r²SCAN predicts that an O atom (bonded to 4 In; 2.68 Å from the defect) at interstitial H (charge -1; as H on metal; nearest metals In at 1.8 Å, In at 2.1 Å, In at 2.3 Å, In at 2.8 Å and In at 3.5 Å) in amorphous In-Ga oxide (In:Ga = 3:1) (remark: not checked against measurements; a learned potential made the glass; usually not the lowest form at this charge; without the cell's charged background, about 0.2 eV higher per unit of positive charge; with the core hole its sign may differ) has a ΔEB(O 1s, initial state) with respect to the pristine-film O average of -0.21 eV and an initial-state O 1s core-level shift (CLS) from the same atom's binding energy in the pristine structure of -0.10 eV.
r²SCAN gives an O atom (bonded to 4 Zn; 3.70 Å from the defect) at interstitial H (charge -1; as a hydroxyl; nearest metals In at 2.4 Å, In at 2.5 Å, Zn at 2.6 Å, Zn at 2.8 Å and In at 3.0 Å) in amorphous InZnO_x (In/Zn = 1/3) (remark: not checked against measurements; a learned potential made the glass; it may ionize in a larger cell; metals trap two of the electrons, and in HSE06 such forms are almost never as stable as charge +1; without the cell's charged background, about 0.2 eV higher per unit of positive charge; with the core hole its sign may differ) a ΔEB(O 1s, initial state) with respect to the pristine-film O average of -0.67 eV and an initial-state O 1s core-level shift (CLS) from the same atom's binding energy in the pristine structure of -0.07 eV.
r²SCAN predicts that an O atom (bonded to 3 Ga; 3.69 Å from the defect) at an O vacancy holding one H (charge -1; as H on metal; the missing O was bonded to 1 In and 2 Ga; nearest metals Ga at 1.7 Å, In at 1.9 Å, Ga at 2.1 Å, Ga at 3.1 Å and Ga at 3.6 Å) in amorphous InGaO_x (In/Ga = 1/5) (remark: not checked against measurements; a learned potential made the glass; metals trap two of the electrons, and in HSE06 such forms are almost never as stable as charge +1; without the cell's charged background, about 0.2 eV higher per unit of positive charge; with the core hole its sign may differ) has a ΔEB(O 1s, initial state) with respect to the pristine-film O average of -0.12 eV and an initial-state O 1s core-level shift (CLS) from the same atom's binding energy in the pristine structure of 0.10 eV.
r²SCAN gives an O atom (bonded to 2 In and 1 Ga; to 3 In and 1 Ga without the defect; 1.65 Å from the defect) at interstitial H (charge -1; as a hydroxyl; nearest metals Ga at 2.4 Å, Zn at 2.4 Å, In at 2.5 Å, In at 2.8 Å and Ga at 3.3 Å) in non-crystalline InGaZnO4 formed by cooling at 3 kelvin per picosecond (remark: not checked against measurements; a learned potential made the glass; it may ionize in a larger cell; metals trap two of the electrons, and in HSE06 such forms are almost never as stable as charge +1; includes a lasting rearrangement of the glass; without the cell's charged background, about 0.2 eV higher per unit of positive charge; with the core hole its sign may differ) a ΔEB(O 1s, initial state) with respect to the pristine-film O average of -0.19 eV and an initial-state O 1s core-level shift (CLS) from the same atom's binding energy in the pristine structure of -0.67 eV.